{"formula": "zincite (zinc(II) oxide)", "case": "cobalt substitutional on zinc, S = 3/2 center, net charge 0, symmetry ~C3v", "xc": "DD-PBE0 on HSE06 geometries", "total spin population on the Co atoms [electrons]": 2.72, "total spin population on the O atoms [electrons]": 0.26, "total spin population on the Zn atoms [electrons]": 0.02}
{"formula": "IGZO (InGaZnO4)", "sg": "P2/m", "case": "cobalt substitutional on gallium, row-ordered Ga/Zn, charge state 0, S = 2, approximately Cs symmetry", "xc": "DD-PBE0 on HSE06 geometries", "total spin population on the Co atoms [electrons]": 3.17, "total spin population on the Ga atoms [electrons]": 0.01, "total spin population on the In atoms [electrons]": 0.00, "total spin population on the O atoms [electrons]": 0.79, "total spin population on the Zn atoms [electrons]": 0.03}